Simulation summary

- ZrSiO4 in I41/amd, Ca_{Si}: DD-RSH-CAM (remark: this charge state isn't settled) d_NN(Ca–O) at q = +4 2.19 angstrom, off-center displacement of Ca (charge state +4) 1.67 angstrom, d_NN(Ca–O) at q = +3 2.09 angstrom, off-center displacement of Ca (charge state +3) 1.43 angstrom, d_NN(Ca–O) at q = +1 2.03 angstrom, off-center displacement of Ca (charge state +1) 1.36 angstrom